Computed values

Calculations on BiGaSe3 [Ama2] with r²SCAN+rVV10 (remark: without LO-TO splitting) yield a highest Γ-point phonon frequency of 275 cm^-1. With r2SCAN, we obtain for SrTaF7 [P21/m] a static dielectric constant of 8.3.